Task: estimate the DFT (PBEsol) result for Au2ScHgSi2 (space group P-6m2).
Answer: enthalpy of formation -0.40 eV atom⁻¹

Q: What does HSE06 hybrid DFT give for ZnPtSr (space group P6_3/mmc)?
A: The enthalpy of formation is -0.75 eV atom⁻¹.

Q: What does PET-OMat-S (machine-learned potential) give for AlFe3V2 (space group P4/mmm)?
A: The enthalpy of formation is -0.29 eV atom⁻¹.

Q: What does DFT (PBEsol) give for AgYSrSe3 (space group C2/m)?
A: The enthalpy of formation is -1.52 eV atom⁻¹.

Task: estimate the DFT-LDA result for Hg2MgTe3 (space group Cmc2_1).
Answer: enthalpy of formation -0.35 eV atom⁻¹

Task: estimate the DFT (PBEsol) result for CuZr2Hf (space group P4/mmm).
Answer: enthalpy of formation -0.10 eV atom⁻¹

Task: estimate the r2SCAN meta-GGA result for Al2BaAs2 (space group R-3m).
Answer: enthalpy of formation -0.80 eV atom⁻¹

Task: estimate the MACE-MPA-0 (machine-learned potential) result for PdAg8 (space group I4/mmm).
Answer: enthalpy of formation -0.03 eV atom⁻¹